Crystal  Space group  Theory  Compression modulus [GPa]
PdV<sub>2</sub>O<sub>6</sub>  P-1  r²SCAN+U  38
Ti<sub>2</sub>Nb<sub>3</sub>B<sub>6</sub>  Cmmm  r²SCAN  259
HfFe6Ge6  P6/mmm  r²SCAN  144
MnAs<sub>2</sub>Se<sub>4</sub>  C2/m  r²SCAN+rVV10  29
MgFeVMo<sub>3</sub>O<sub>14</sub>  P2<sub>1</sub>  r²SCAN+U  59
Cu2InAlTe4  I-4  r²SCAN  52
Y<sub>5</sub>Si<sub>3</sub>H  P6<sub>3</sub>/mcm  r²SCAN  81
Ca<sub>3</sub>Nb<sub>6</sub>O<sub>11</sub>  P-3m1  r²SCAN+rVV10  177
SrCaCoN2  C2/m  r²SCAN  52
HfMn<sub>2</sub>  P6<sub>3</sub>/mmc  r²SCAN  93
La2NiO4  P42/ncm  r²SCAN+U  137
ordered In<sub>0.5</sub>Al<sub>0.5</sub>O  R-3m  r²SCAN  168